Task: estimate the DD-RSH-CAM result for a Sn_{S} center in stibnite (S3Sb2) (Wyckoff 4c, CN = 3 (Sb), d_avg = 2.75 Å).
Answer: nearest-neighbour Sn–S distance, charge state +6 2.47 angstrom, off-centre displacement of the Sn atom at charge +6 0.72 angstrom, nearest-neighbour Sn–S distance, charge state +4 2.54 angstrom, off-centre displacement of the Sn atom at charge +4 1.57 angstrom, nearest-neighbour Sn–S distance, charge state +2 2.49 angstrom and off-centre displacement of the Sn atom at charge +2 1.44 angstrom